DFT results

Task: estimate the scalar-relativistic Hartree-Fock result for the C + Te system (two neutral atoms in free space) (lowest electronic state found, relative to the separate atoms) (remark: not checked against measurements).
Answer: interaction energy ΔE_int at 0.45 Å 914.6 eV, interaction energy ΔE_int at 0.5 Å 685.7 eV, interaction energy ΔE_int at 0.6 Å 394.1 eV, interaction energy ΔE_int at 0.7 Å 236.6 eV, interaction energy ΔE_int at 0.8 Å 148.4 eV and interaction energy ΔE_int at 0.9 Å 97.00 eV

Q: What does PBEsol on HSE06 geometries give for the model's 55 O atoms bonded to two Si in the amorphous SiO2 in a stack of amorphous HfO2 on an amorphous SiO2 substrate (structural model 2) (remark: atoms' shifts narrowly missed their lab check; one small model of the interface; includes this model's interface dipole)?
A: The average initial-state oxygen 1s core-level binding energy shift with respect to the mean line position within the amorphous HfO2 is 0.13 eV, the min ΔEB(O 1s, initial state) relative to the amorphous HfO2 interior mean is -0.25 eV and the highest initial-state O 1s CLS from the average line in the interior of the amorphous HfO2 is 0.64 eV.

Q: What does transition-state theory on r2SCAN+rVV10 give for the reaction Hf(NMe2)4 → Hf(NMe2)3* + NMe2* (Hf(NMe2)4 = tetrakis(dimethylamido)hafnium) at a full inhibitor layer of acetylacetone (enol) (bound by Hacac + OH* → C5H7O2* + H2O; 2.8 per nm²) on Cu2O(100) with 5.6 bridging OH per nm² (a model of copper's native oxide) (1.43 nm² cell, gas at 10 Pa) (remark: not checked against measurements; a higher saddle may lie on the way; an unconfirmed saddle; in the adsorbed product the ligand only bridges to the surface; the product can fall back, so it assumes a further step that takes 1 s; with estimated vibrations)?
A: The log₁₀ of the net reaction rate per surface site (s⁻¹) at 150 °C, side reactions ignored is -37.8, the log₁₀ of the net reaction rate per surface site (s⁻¹) at 250 °C, side reactions ignored is -34.1 and the log₁₀ of the net reaction rate per surface site (s⁻¹) at 350 °C, side reactions ignored is -31.6.

Task: estimate the ωB97M-V//r2SCAN+rVV10 result for NMe3 adsorbed on 4H-SiC(0001), with one OH on each top Si atom (coverage 1.02 per nm², intact) (remark: not checked against measurements; an idealized termination).
Answer: binding energy to the surface (negative if bound) -0.59 eV

Task: estimate the ωB97M-V/C-PCM//B3LYP-D4 result for the H3PO4-aided breaking of the Si-F bond of Si(OH)3-F by H2O under aqueous conditions (3 further explicit waters, etchant at 1 mol/L, associative path) (remark: this method missed its lab check; in ωB97M-V/SMD it lies below a neighboring minimum, so is no barrier from that side).
Answer: ΔG of TS2 vs. separated reactants (H transfer, 25 °C) 61.4 kJ mol⁻¹

Q: What does ωB97M-V//ωB97X-D3(BJ) give for the unimolecular decomposition of the isolated TiCl(NH2)2 cation to TiCl(NH2) + NH2⁺ (remark: not checked against measurements)?
A: The 0 K dissociation energy is 7.72 eV.

Task: estimate the scalar-relativistic CCSD(T) result for an isolated pair of neutral Na and Ga atoms (lowest electronic state found, relative to the separate atoms) (remark: not checked against measurements).
Answer: interaction energy ΔE_int at 1 Å 54.81 eV, interaction energy ΔE_int at 1.1 Å 34.92 eV, interaction energy ΔE_int at 1.2 Å 23.08 eV, interaction energy ΔE_int at 1.3 Å 15.79 eV, interaction energy ΔE_int at 1.4 Å 11.10 eV and interaction energy ΔE_int at 1.5 Å 7.962 eV

Q: What does ωB97M-V//r2SCAN+rVV10 give for the reaction O-SiMe2(NMe2)* + MeOH → O-SiMe2(OMe)* + HNMe2 (co-reactant's ligand exchange; following O-H* + SiMe2(NMe2)2 → O-SiMe2(NMe2)* + HNMe2; the grafted Si is bonded to one O of the surface) on OH-terminated α-cristobalite SiO2(101), 4.9 single SiOH/nm² (1.63 nm² cell) (remark: not checked against measurements)?
A: The adsorption energy before reaction (negative if bound) is -0.75 eV, the reaction energy after desorption of the gaseous product, relative to the separated reactants is -0.34 eV and the E(separated products, best site found) − E(separated reactants) is -0.44 eV.

Q: What does ωB97X-D3(BJ) give for gaseous AlCl2(AsH3)⁻ (singlet, in loosely held pieces, anion of: (arsine)dichloroaluminium)?
A: The d_min(Al–Cl) is 2.281 Å and the Al–As distance is 3.520 Å.

Q: What does r2SCAN meta-GGA give for a Zn atom (bonded to 5 O; to 4 O without the defect; 2.84 Å from the defect) at interstitial H (charge -1; as H on metal; nearest metals Zn at 1.6 Å, Ga at 1.8 Å, Zn at 2.8 Å, Zn at 2.9 Å and Ga at 2.9 Å) in amorphous In-Ga-Zn oxide (In:Ga:Zn = 1:3:2) (remark: not checked against measurements; a learned potential made the glass; usually not the lowest form at this charge; without the cell's charged background, about 0.2 eV higher per unit of positive charge; with the core hole its sign may differ)?
A: The ΔEB(Zn 1s, initial state) with respect to the pristine-film Zn average is -0.23 eV and the ΔEB(Zn 1s, initial state) with respect to the same site in the defect-free cell is -0.17 eV.

Q: What does r2SCAN meta-GGA give for an O vacancy filled by one H in amorphous In-Ga-Zn oxide, In:Ga:Zn atomic ratio 3:1:1 (charge 0, with H bonded to Ga at 1.58 Å, In at 2.23 Å, and 2.29 Å from the nearest O) (remark: a learned potential made the glass)?
A: The QTAIM charge of H is -0.39 e.

Q: What does DFT (PBEsol) give for w-AlN with 4.17% P on the anion sublattice (stress-free, Al48P2N46 cell) (remark: the same calculation in r2SCAN+rVV10 missed its lab check)?
A: The kt^2 is 7.2 %.

Task: estimate the r2SCAN meta-GGA result for an In atom (bonded to 5 O; 3.98 Å from the defect) at an O vacancy (charge 0; the missing O was bonded to 1 In, 1 Ga and 1 Zn; nearest metals Zn at 1.4 Å, Ga at 1.7 Å, In at 1.9 Å, Zn at 2.8 Å and Zn at 3.4 Å) in low-density amorphous InGaZnO4 (5.53 g/cm³) (remark: such values missed their lab check, which had only other elements; a learned potential made the glass).
Answer: indium-115 quadrupolar coupling C_Q -255 MHz and electric field gradient asymmetry parameter 0.41

Q: What does rev-vdW-DF2 give for the reaction 19 Mo(s) + MoH2Cp2(g) → 10 Mo2C(s) + 6 H2(g) (remark: this method missed its lab check, putting depositions too far uphill)?
A: The E_elec(products) − E_elec(reactants) is -7.08 eV, the reaction free energy at 200 °C with each gas at 1 bar is -11.15 eV, the reaction free energy at 300 °C with each gas at 1 bar is -11.71 eV and the reaction free energy at 400 °C with each gas at 1 bar is -12.30 eV.

Q: What does ωB97M-V//ωB97X-D3(BJ) give for the gas-phase reaction La(NH2)⁻ → La + NH2⁻ (remark: not checked against measurements; an atom's spin-orbit lowering may be too small)?
A: The 0 K dissociation energy is 3.76 eV.

Task: estimate the a collision-limit estimate on CCSD(T)//PBE0-D3(BJ) result for the gas-phase reaction RuBr2 → RuBr + Br (remark: not checked against measurements; spin-orbit coupling is treated only roughly; the program warned about an electronic state).
Answer: upper limit of log10 k∞ (k∞ in s⁻¹) at 200 °C -21.9, upper limit of log10 k∞ (k∞ in s⁻¹) at 300 °C -15.2 and upper limit of log10 k∞ (k∞ in s⁻¹) at 400 °C -10.5

Task: estimate the r2SCAN meta-GGA result for Cu_Si at the (112)[1-10] symmetric tilt grain boundary in C11b WSi2 (one solute atom per 0.82 nm²) (remark: not checked against measurements).
Answer: Rice-Wang ΔW_sep per solute, most favorable free-surface site on either side of the fracture (< 0 embrittling) 0.74 eV, change in work of separation per unit area (solute at its most stable site on either fracture surface) 0.14 J/m^2 and free surface segregation energy E_seg (bulk WSi2 substitutional reference, solute in its lowest-energy site on either fracture surface, exothermic negative) 0.23 eV

Q: What does r2SCAN+rVV10 give for Ge,Ti-codoped polar orthorhombic Hf0.5Zr0.5O2 (Pca2₁) with 6.25% Ge and 6.25% Ti on the cation sites (stress-free, one quasi-random Hf14Zr14Ge2Ti2O64 cell)?
A: The density is 7.886 g/cm3 and the effective polar-mode frequency is 278 1/cm.

Q: What does rev-vdW-DF2 give for SiH2I2(ads) → SiHI2(ads) + H(ads) on Si-terminated CoSi2(111) (remark: the saddle is mainly another motion than the bond's breaking)?
A: The r(Si···H) of the scissile bond in the transition structure is 1.52 Å, the ν‡ (magnitude of the imaginary frequency, fixed slab) is 18 1/cm, the Bader charge on the adsorbate in the transition state (net) is -0.03 e and the E_ZPE(TS) − E_ZPE(IS) is -0.03 eV.

Task: estimate the r2SCAN meta-GGA result for an O atom (of a hydroxyl; neighbours In at 2.19 Å (which has 5 O), In at 2.25 Å (6 O), In at 2.42 Å (6 O); H at 0.979 Å; 0.98 Å from the defect) at an O vacancy holding two H (charge +2; as one H on metal and a hydroxyl; the missing O was bonded to 4 In; nearest metals In at 2.1 Å, In at 2.2 Å, In at 2.7 Å, In at 3.1 Å and In at 3.5 Å) in amorphous indium zinc oxide with an atomic In:Zn ratio of 2:1 (remark: not checked against measurements; a learned potential made the glass; without the cell's charged background, about 0.2 eV higher per unit of positive charge; with the core hole its sign may differ).
Answer: ΔEB(O 1s, initial state) with respect to the pristine-film O average 0.62 eV and ΔEB(O 1s, initial state) with respect to the same site in the defect-free cell 1.29 eV

Q: What does ωB97X-D3(BJ) give for gaseous ZnEt2 (name: diethylzinc (DEZ))?
A: The r(Zn-C) (center to ligand) is 1.955 Å and the ∠C–Zn–C is 180 deg.

Q: What does r2SCAN molecular dynamics give for one impact of a neutral 25 eV Ar atom on Si(100)-(2×1):F with one F per dimer Si atom (incident along the normal, aimed at a point 0.1 Å from the middle of the widest gap between the top atoms, on a line that passes 1.89 Å from Si 1.2 Å below the top and 0.15 Å from Si 2.5 Å below the top, slab at 0 K, depths below the host's highest atom, negative above it) (remark: one trajectory, not a mean)?
A: The slab KE at t = 37.6 fs is 0.57 eV, the slab KE at t = 46 fs is 5.66 eV, the slab KE at t = 130.5 fs is 4.29 eV, the slab KE at t = 256.5 fs is 5.75 eV, the slab KE at t = 424.5 fs is 3.78 eV and the slab KE at t = 550.5 fs is 2.40 eV.

Task: estimate the PBE0-D3(BJ)//ωB97X-D3(BJ) result for the gas-phase dissociation Mo(C6H6) → Mo + C6H6 (remark: not checked against measurements).
Answer: ΔE_diss(0 K) 0.94 eV

Q: What does r2SCAN+rVV10 give for monoclinic Hf0.25Zr0.75O2 (P21/c) missing 6.25% of its O atoms, with the resulting vacancies uncompensated (stress-free, one quasi-random Zr24Hf8O60 cell)?
A: The mean Bader charge on Hf atoms is 2.72 e, the mean Bader charge on Zr atoms is 2.48 e and the mean Bader charge on O atoms is -1.35 e.